DFT results

Task: estimate the r2SCAN result for Pt2Si3 [P-4c2].
Answer: atomic volume 15.5 Å³ per atom

Q: What does PBEsol give for MnCaAsH [P4/nmm] (at 15 GPa)?
A: The (V − V0)/V0 is -14.64 %.

Task: estimate the HSE06+D3(BJ) result for PdLi2Br6 [R-3].
Answer: computed minimum direct band gap 2.268 eV

Q: What does PBE give for ordered Hf0.5Zr1.5Co [Fd-3m]?
A: The total magnetic moment per atom is 0.00 μB per atom.

Q: What does PBEsol give for ZnIn2SiO4 [C2/m]?
A: The atomic volume is 12.1 Å³ per atom.

Task: estimate the optB88-vdW result for CdPb4S2Se3 [R-3m] (on the lattice of Pb4MgS2Se3).
Answer: computed energy gap 0.57 eV

Task: estimate the PET-OMat-S (machine-learned potential) result for PtCo3V2 [C2].
Answer: atomic volume 12.3 Å³ per atom

Task: estimate the HSE12 result for PdCo3Fe [P-1] (P-1 order with 62% unlike pairs) (remark: doubtful: it includes the strain energy of another functional's geometry).
Answer: ΔE relative to the Cm configuration -1.659 meV per atom

Task: estimate the r2SCAN result for AgPSe [Pnma].
Answer: a-axis lattice constant 12.41 angstrom, lattice constant b 3.652 angstrom, cell length c 6.013 angstrom, crystallographic density Dx 5.308 g/cm3, avg. NN distance rNN 2.291 angstrom and smallest first-neighbour distance of phosphorus 2.236 angstrom

Task: estimate the PBEsol result for Zr2V3Mo2 [R-3m] (remark: without LO-TO splitting).
Answer: highest optical phonon frequency at Γ 233 1/cm

Q: What does PET-MAD-S 1.6 (machine-learned potential) give for Ga5Sb3Se3 [Pmm2]?
A: The Voigt–Reuss–Hill shear modulus is 21.18 GPa, the Young's modulus (Voigt–Reuss–Hill average) is 52.79 GPa, the Poisson's ratio from the Hill-averaged bulk and shear moduli is 0.246, the polycrystalline longitudinal sound velocity is 3.516 km/s, the S-wave velocity of the polycrystalline material is 2.041 km/s and the Debye temperature from elastic constants is 221.4 K.

Task: estimate the PET-OMAD-S (machine-learned potential) result for Sn2In6Ag2AuCu5 [Fmm2] (-1.2% biaxial strain in the (010) plane).
Answer: atomic volume 18.5 Å³ per atom

Task: estimate the PBE0 result for ZnPbSe2 [I-42d].
Answer: computed energy gap 2.13 eV

Q: What does PBEsol give for VCu2 [Immm]?
A: The atomic volume is 11.8 Å³ per atom.

Task: estimate the rev-vdW-DF2 result for Li2Ca2STeF2 [P4mm].
Answer: electron band mass 0.44 m_0

Q: What does PBEsol give for In4CdPd [P4/mmm]?
A: The crystallographic density Dx is 7.886 g/cm3, the avg. NN distance rNN is 2.797 angstrom, the a-axis lattice constant is 4.567 angstrom, the cell length c is 6.846 angstrom and the avg. NN distance at the Cd site (8 neighbors) is 2.944 angstrom.